Calculated properties

The (100) surface of CaPd2GaGe (space group P4/nmm) (6.2 Å film) was studied in HSE06, where its work function equals 3.84 eV.

Within LDA, the (100) Cu1 O6 Sr2 W1 surface (space group I4/m) (8.0 Å film) (remark: doubtful) is found to have a work function of 5.28 eV.

the (100) Co2 Ga2 Y1 surface (space group I4/mmm) (4.0 Å film) was studied in HSE06 (remark: doubtful), where its work function equals 3.88 eV.

Within LDA, the (100) As1 In2 Sb1 surface (space group P4/nmm) (5.7 Å film) is found to have a work function of 4.56 eV.

the (010) Co2 Ga5 La1 surface (space group Immm) (13.7 Å film) was studied in HSE06, where its work function equals 3.93 eV.

Within r²SCAN, the (100) surface of MoAl4 (space group I4/m) (9.8 Å film) is found to have a work function of 4.65 eV.

Within HSE06, a (110) thin film of Au1 Ca2 Pd1 (about 10 Å thick, with Mg for the outermost Ca) (remark: doubtful) is found to have a work function of 3.63 eV.

Within PBEsol, the (101) Mg2 Pt1 surface (space group I4/mcm) (10.5 Å film) is found to have a work function of 3.87 eV.